Q: What does SevenNet-0+D3(BJ) (machine-learned potential) give for MgZrTa2O8 [Cm] (remark: without LO-TO splitting)?
A: The highest Γ-point phonon frequency is 941 cm-1.

Q: What does DFT-LDA give for Mg3Y2As4 [P-43m]?
A: The harmonic mean of the directional hole effective masses is 0.444 m₀.

Q: What does r²SCAN+rVV10 give for Cu2WS2Se2 [Fmm2] ([010] axis strained by +1.6%, remaining dimensions unchanged)?
A: The calculated Eg^dir is 1.472 eV.

Task: estimate the r2SCAN meta-GGA result for Sc2GaN3 [P4/mmm] (on the lattice of Sc2AlN3).
Answer: C33 449.5 GPa, C44 177.4 GPa, ν_VRH 0.219, longitudinal sound velocity vl (polycrystalline) 9.372 km s⁻¹, isotropic aggregate VS 5.623 km s⁻¹ and Debye temperature from elastic wave velocities 846.2 K